First-principles data

With PBEsol, with HSE06's band energies, we obtain for Rb2PtSe2 in Immm (carriers: holes) a hole mobility along the highest-mobility axis (full matrix elements) of 20 cm²/Vs, a μ(m*_DOS/m0)^(3/2) for holes of 86 cm²/Vs, a hole transport relaxation time τh of 7 fs, a p-type Seebeck coefficient magnitude predicted by that model for 10¹⁸ carriers/cm³ of 620 μV K⁻¹ and a hole DOS effective mass from the HSE06 band structure of 4.70 m0.